Crystal; Symmetry; Functional; Result
Ti5FeSb3; P6_3/mcm, hexagonal; r2SCAN; "resistivity times mean free path along worst axis 32.2 ×10⁻¹⁶ Ω m²; spin polarisation of current 21 %"
Sr2Ni3ZnAs4; P-4m2, tetragonal; r2SCAN; resistivity times mean free path along worst axis 43.7 ×10⁻¹⁶ Ω m²
CaZn3Si; Imma, orthorhombic; r2SCAN; resistivity times mean free path along worst axis 21.8 ×10⁻¹⁶ Ω m²
Ca3CuAg3; C2/m; r2SCAN; resistivity times mean free path along worst axis 24.3 ×10⁻¹⁶ Ω m²
Sr2Ag6Zn3; R-3c, rhombohedral; r2SCAN; resistivity times mean free path along worst axis 15.7 ×10⁻¹⁶ Ω m²
ZrPdAl2; Pnma, orthorhombic; r2SCAN; resistivity times mean free path along worst axis 98.7 ×10⁻¹⁶ Ω m²
UScPt6; P4/mmm; r2SCAN; resistivity times mean free path along worst axis 29.7 ×10⁻¹⁶ Ω m²
Ti10Sb7; P-31m, trigonal; r2SCAN; resistivity times mean free path along worst axis 29.5 ×10⁻¹⁶ Ω m²